Simulation summary

| Compound | System | Theory | Na–P interatomic distance (4 closest P neighbours) [angstrom] | Na–P bond-stretching stiffness for each of the 4 P atoms closest to Na [eV/Å²] |
|---|---|---|---|---|
| cubic GaP | sodium on the gallium site (NaGa), charge state -2 | DFT-r2SCAN | 2.55 | 4.6 |